First-principles data

crystal & symmetry & case & functional & remark & result & lab value \\
\hline
geikielite (MgTiO3) & R-3 & - & GW (G₀W₀@PBEsol) & - & theoretical energy band gap 5.8 eV & band gap 3.7 eV (298 K) \\
ZrTi3O8 & P2 & at 5 GPa & DFT-PBEsol & - & softest optical mode frequency at q = 0 (negative if unstable) 111.7 1/cm & - \\
Cd2SeTe & P3m1 & +2.25% biaxial strain in the (0001) plane & DFT-PBE & - & E(ε) − E(0) 6.718 meV/atom; mean in-plane stress (negative in compression) 1.500 GPa & - \\
HfTi3O8 & Cm & - & DFT-PBE & - & hole effective mass (harmonic mean over directions) 1.463 m0 & - \\
VN & P63/mmc & biaxially strained by +1% in the (0001) plane & GFN1-xTB (tight binding) & - & E(ε) − E(0) 3.124 meV/atom; mean in-plane stress (negative in compression) 3.216 GPa & - \\
ZrSi5N8 & Pm & - & AM05 & doubtful: it includes the strain energy of another functional's geometry & ΔE_f -1.2 eV/atom & - \\
W2MoGe3Si3 & Cm & - & SevenNet-0 (machine-learned potential) & - & ΔE_f -0.3 eV/atom & - \\
Li2Y & Fd-3m & - & WC & - & density of states within about 0.2 eV of the Fermi energy 0.858 states/eV per atom & - \\